First-principles data

| crystal | space group | system | theory | remark | result |
|---|---|---|---|---|---|
| MgCd4Te2S3 | No. 8 | - | DFT-r2SCAN | doubtful | total (electronic + ionic) dielectric constant 9 |
| Cs3OI | No. 221 | using the Rb3OI cell parameters | DFT-r2SCAN | without LO-TO splitting | ω_max(Γ) 125 cm^-1 |
| Pd2B | No. 12 | - | DFT-HSE06 | doubtful: it includes the strain energy of another functional's geometry | ΔH_f -0.3 eV atom⁻¹ |
| AsTeBr | No. 186 | - | rev-vdW-DF2 | - | ΔH_f -0.4 eV atom⁻¹ |
| InGaSb2 | P-4m2 | +1.8% shear strain between [110] and [001] | SOGGA | without LO-TO splitting | ω_max(Γ) 209 cm^-1 |
| Ba2N2Br | No. 15 | -2.4% [100] uniaxial strain, lateral dimensions fixed | r2SCAN+SOC | - | calculated band gap 0.0 eV |
| YBiO2I2 | No. 99 | - | HSE06+D3(BJ) | - | mean atomic volume 23 Å^3/atom |
| V8Rh | No. 139 | - | DFT (LDA) | - | N(E) within ~0.2 eV of E_F 1.150 states/eV per atom |
| W2NbCN2 | No. 44 | - | DFT-PBEsol | - | bulk modulus K 326 GPa |
| Cd4S2SeTe | No. 160 | +1.5% [1-100] uniaxial strain, lateral dimensions fixed | DFT-PBEsol | without LO-TO splitting | ω_max(Γ) 281 cm^-1 |
| BaCa3O4 | No. 123 | - | DFT-HSE06 | - | calculated band gap 3.4 eV |
| Ge2S3Te | No. 156 | using the Hf2S3Te cell parameters | DFT (LDA) | - | N(E) within ~0.2 eV of E_F 0.360 states/eV per atom |
| K2HgSnSe4 | No. 121 | (001)-plane biaxial strain: +1.5% | DFT-PBEsol | - | minimum optical phonon frequency ω_min at the Γ point (imaginary modes negative) 36.41 cm^-1 |
| vanadium diselenide | No. 160 | P = 1 GPa | rVV10 | - | minimum optical phonon frequency ω_min at the Γ point (imaginary modes negative) 120.2 cm^-1 |
| ErPtBi | No. 216 | - | SOGGA11 | - | N(E) within ~0.2 eV of E_F 2.742 states/eV per atom; average v_F 0.695 10⁵ m/s; electron spin polarization in an energy window around E_F -91.35 %; highest spin magnetic moment among all atomic sites 2.628 μB |
| LN-type zinc metatitanate | - | - | DFT-PBEsol | - | mean atomic volume 10 Å^3/atom |